First-principles data

We ran r²SCAN+D3(BJ) on a (100)-oriented SrAuSi3 surface (space group #107) (4.4 Å thick layer) (remark: doubtful: it includes the strain energy of another functional's geometry) and found that its surface energy is 0.98 J/m2. We ran PET-OMat-S (machine-learned potential) on a (110)-oriented Fe2PtPd surface (space group #47) (6.5 Å thick layer) and found that its surface energy is 1.70 J/m2. We ran SCAN on a (11-20)-oriented Sc3AlN4 surface (space group #166) (6.2 Å thick layer) (remark: doubtful: it includes the strain energy of another functional's geometry) and found that its surface energy is 2.69 J/m2. We ran MEAM (force field) on the (010) surface of MnFe3 (space group Cmmm) (3.9 Å film) and found that its surface energy is 2.14 J/m2. When a (110)-oriented B2 CoFe surface (space group #221) (5.9 Å thick layer) is calculated with DFT (LDA) (remark: doubtful: it includes the strain energy of another functional's geometry), the surface energy is 3.09 J/m2. When a (111)-oriented δ′-LiAl3 surface (20.9 Å thick layer) is calculated with PBE+D3 (remark: doubtful: it includes the strain energy of another functional's geometry), the surface energy is 1.11 J/m2. We ran DFT-PBEsol on a (001)-oriented titania surface (space group #62) (4.5 Å thick layer) and found that its surface energy is 0.80 J/m2. In the lab, TiO2 (rutile, P42/mnm) shows a mean surface energy of 2.2 J/m² (surface enthalpy). When the (100) surface of LaIrGe3 (space group I4mm) (6.6 Å film) is calculated with optB88-vdW (remark: doubtful: it includes the strain energy of another functional's geometry), the surface energy is 1.02 J/m2.